Simulation summary

## disordered RuO2 layer on Ru(0001), with 3.8 OH per nm² (a model of ruthenium's native oxide) versus amorphous SiO2 with 4.1 OH per nm², initial uptake of tricarbonyl(trimethylenemethane)ruthenium with no inhibitor, gas-phase precursor at a pressure of 10 Pa
transition-state theory on optB88-vdW//r2SCAN+rVV10 (no better than guessing on published processes) results
remark: r2SCAN+rVV10 missed its lab check on sticking probabilities; first steps on ideal surfaces, not a film's selectivity; one patch of a glass that a learned potential made; the limits are for a further step that takes 1 s or no time; the reference surface relaxed to a lower form; the slab has a lower form; this approach missed its lab check on selectivity; uptake on oxidised Ru may be too low
lower limit of log10 of the uptake rate on oxidised Ru over that on SiO2 (250 °C): -0.9
lower limit of log10 of the uptake rate on oxidised Ru over that on SiO2 (350 °C): -2.7
upper limit of log10 of the uptake rate on oxidised Ru over that on SiO2 (250 °C): 3.1
upper limit of log10 of the uptake rate on oxidised Ru over that on SiO2 (350 °C): 4.7